Computed values

According to DD-PBE0 on HSE06 geometries, the O vacancy in m-ZrO₂ (charge +1, spin 1/2, on the O site with 3 Zr at a mean 2.09 Å, about C1 symmetry, nucleus: Zr with 6 O at 2.04 to 2.26 Å, 3.47 Å from the atom with the most spin) (remark: not checked against measurements) has a CQ(⁹¹Zr) of -44.0 MHz. According to r2SCAN on HSE06 geometries, a vacancy of Zr in HfZrO4 (Pc) (polar orthorhombic phase, Hf and Zr in alternate (001) planes, charge -3, spin 1/2, about C1 symmetry, nucleus: Zr with 7 O at 2.03 to 2.28 Å, 3.2 Å from the atom with the most spin) (remark: this charge is never the stable one) has a CQ(⁹¹Zr) of -19.7 MHz and a net spin within the atom's Voronoi cell of -0.003 electrons.